DFT results

formula	space group	method	calculated E_gap [eV]
ZrSi64	P-43m, cubic	HSE06	0.00